Computed values

A neutral Ga vacancy (4-fold site) in Ca2Ir4Ga3Al (space group P-4m2) (30-atom cell) was studied in r2SCAN+SOC, where its D(E) averaged from about 0.4 eV below to about 0.4 eV above EF equals 0.466 states/eV per atom. Within hybrid DFT (HSE06), the (112̄0) surface plane of ordered In₀.₅Al₀.₅Te (space group R3m) (6.1 Å thick film) is found to have a calculated band-gap energy of 1.0 eV.